Calculated properties

| Formula | System | Functional | Remark | Result |
|---|---|---|---|---|
| Si(001)-(2×1):Cl at an in-plane strain of −3.0% | reaction SiCl2(g) + Cl* → SiCl3* (insertion in a surface bond) at a surface Si atom, 2.22 nm² cell | r2SCAN+rVV10 | not checked against measurements | adsorption energy before reaction (negative if bound) -0.29 eV; reaction energy (from the separated reactants to the product) -1.43 eV |
| amorphous SiO2 with 4.1 OH per nm² | reaction O-H* + SiH2I2 → O-SiH2I* + HI (first ligand exchange), 1.45 nm² cell | r2SCAN+rVV10 | not checked against measurements; one patch of a glass that a learned potential made | adsorption energy before reaction (negative if bound) -0.70 eV; reaction energy (from the separated reactants to the separated products) -0.38 eV; reaction energy (from the separated reactants to the separated products, at the best site found) -0.60 eV; reaction energy (from the separated reactants to the adsorbed products, before desorption) -0.64 eV; desorption energy of the gaseous product 0.25 eV |
| otherwise H-covered 4H-SiC(11-20) | reaction SiCl4(g) → SiCl3* + Cl* (dissociative adsorption; SiCl3 goes to the C atom and Cl to the Si atom) at two bonded surface atoms (bare Si and bare C), 1.07 nm² cell | rev-vdW-DF2//r2SCAN+rVV10 | not checked against measurements | adsorption energy before reaction (negative if bound) -0.44 eV; reaction energy (from the separated reactants to the product) -1.46 eV |
| OH/H-terminated Si0.5Ge0.5(100) (OH on Si and H on Ge in each dimer, alternating sides of the row) | etch step (*Ge)(*GeH)(*Si)Si(OH) + HCl(g) → (*Ge)(*GeH)SiCl(OH) + *SiH (HCl breaking the Si-Si back bond), at the Si that starts bonded to O at 1.66, Si at 2.36, Ge at 2.40 and Ge at 2.47 Å, whose 2.36 Å bond breaks, 1.22 nm² cell | RPBE//r2SCAN+rVV10 | not checked against measurements; one random arrangement of the alloy | adsorption energy before reaction (negative if bound) -0.15 eV; reaction energy (from the separated reactants to the product) -0.05 eV |
| hydroxylated monoclinic HfO2(-111), with 2.3 terminal OH and 2.3 bridging OH per nm² | reaction O-H* + SiPh(OMe)3 → O-SiPh(OMe)2* + MeOH (first ligand exchange), 1.31 nm² cell | r2SCAN+rVV10 | not checked against measurements | adsorption energy before reaction (negative if bound) -2.35 eV; reaction energy (from the separated reactants to the separated products) -2.06 eV; reaction energy (from the separated reactants to the adsorbed products, before desorption) -3.27 eV; desorption energy of the gaseous product 1.21 eV |
| otherwise H-terminated Ge(001)-(2×1) | reaction SiCl2(g) → SiCl2* (addition to dangling bonds; the Si atom bridges the two sites) at the two atoms of one dimer (bare Ge and bare Ge), 2.56 nm² cell | r2SCAN+rVV10 | not checked against measurements; one of the step's bonds has already formed | adsorption energy before reaction (negative if bound) -1.42 eV |
| hydroxylated α-Al2O3(0001) surface (15.3 bridging OH nm⁻²) | reaction O-SiMe3* + AlMe3 → O-AlMe2* + SiMe4 (inhibitor's displacement; following O-H* + SiMe3(NMe2) → O-SiMe3* + HNMe2; the grafted Si is bonded to one O of the surface), 1.37 nm² cell | HSE06-D3(BJ)//r2SCAN+rVV10 | not checked against measurements | adsorption energy before reaction (negative if bound) -0.73 eV; reaction energy (from the separated reactants to the separated products, at the best site found) -1.41 eV |